Calculated properties

formula & space group & system & theory & remark & result \\
\hline
(001)-oriented V₂TaSi₆ surface & C222, no. 21 & 19.2 Å thick layer & LDA & - & density of states N(E) averaged over approximately EF ± 0.2 eV 0.564 states/eV per atom \\
KFrCl₂ & R3̄m, no. 166 & neutral Liᵢ, supercell of 28 atoms & LDA & doubtful: the moment doesn't fit the electron count, so bands are partly filled on this k-mesh & total spin magnetic moment of the cell 0.680 μ_B; maximum site-projected spin moment 0.031 μ_B \\
GaPdCaSr & Amm2, no. 38 & - & r²SCAN & - & theoretical band gap 0.0 eV \\
Pt2Pd5 & C2/m & neutral Pt vacancy, 28-atom cell, Pd-rich & r2SCAN+SOC & doubtful: it includes the strain energy of another functional's geometry & E_form 1.2 eV \\
TlCaTeI & - & two-dimensional structure & r²SCAN & doubtful & E_vac − E_CBM 3.5 eV \\
(101̄0)-oriented AlCo₄W surface & P3̄m1, no. 164 & 12.0 Å thick layer & HSE & doubtful: it includes the strain energy of another functional's geometry & E_surf 1.9 J/m2 \\
Cu₂AgPS₄ & I4̄2m, no. 121 & Mn_Cu, 1/8 substitution & r²SCAN & - & total spin magnetic moment of the cell 4 μ_B; maximum site-projected spin moment 3.759 μ_B \\
Cd₅PbS₃Te₃ & Cm, no. 8 & neutral S_Te (next to 4 Cd), pure-element reservoirs, 36-atom supercell & GGA-PBEsol & - & E_form -0.3 eV \\
NbS & P3̄m1, no. 164 & Ti_Nb, 1/18 substitution & r2SCAN+SOC & - & density of states N(E) averaged over approximately EF ± 0.4 eV 0.606 states/eV per atom \\
MoLiRbO₄ & Cc, no. 9 & Pd_Li, 1/4 substitution & r²SCAN & - & ΔE_sub 4.8 eV \\
CrIr2Rh & Amm2 & neutral Cr vacancy (site 1 of 2), 32-atom cell & GGA-PBEsol & - & density of states N(E) averaged over approximately EF ± 0.4 eV 0.860 states/eV per atom; total spin magnetic moment of the cell 0.000 μ_B; maximum site-projected spin moment 0.000 μ_B \\
PdCaO₃ & Cmcm, no. 63 & N_O (5-fold site), 1/30 substitution & r²SCAN & - & total spin magnetic moment of the cell 1 μ_B; maximum site-projected spin moment 0.722 μ_B \\
AlGaZnSe₃Te & P1, no. 1 & neutral Al_Zn, pure-element reservoirs, 35-atom supercell & HSE & doubtful: it includes the strain energy of another functional's geometry & E_form 1.5 eV \\
Rh7Ga & Fm-3m & Zn substituting for Ga, 1 in 4 & r2SCAN+D3(BJ)-ATM & - & ΔE_sub 0.7 eV \\
ordered InTe₀.₅S₂.₅ & P1, no. 1 & - & SevenNet-l3i5+D3(BJ) (machine-learned potential) & - & formation energy -0.3 eV per atom \\
Ca2YAg & P4mm & - & r²SCAN & - & length of lattice vector a 3.689 angstrom; unit cell dimension c 9.519 angstrom \\
Hg3STe2 & Imm2 & - & r²SCAN & - & formation energy -0.2 eV per atom \\
(110)-oriented cubic BaF₂ surface & - & 10.9 Å thick layer & HSE & - & ionization potential 7.8 eV \\
(110)-oriented WNb surface & Amm2, no. 38 & 7.8 Å thick layer & r²SCAN & - & E_vac − EF 3.9 eV \\
Ti₅HfN₅ & C2/m, no. 12 & Nb_Hf, 1/4 substitution & vdW-DF-C09 & - & density of states N(E) averaged over approximately EF ± 0.4 eV 0.475 states/eV per atom \\
Zn3CdSe8 & R-3 & - & GGA-PBEsol & doubtful & static dielectric constant κ 23 \\
Cd₂MgSTe₂ & Imm2, no. 44 & - & r²SCAN & - & cell volume per atom 31 Å³/atom \\
ScBiO3 & R-3 & neutral Bi-on-Sc antisite, 30-atom cell & HSE & - & theoretical largest eigenvalue gap in the neighborhood of the Fermi level 3.635 eV; theoretical E_LUMO − E_HOMO 3.635 eV \\
Cu₃Ni₂Mg & R3̄m, no. 166 & - & r²SCAN & - & cell volume per atom 12 Å³/atom \\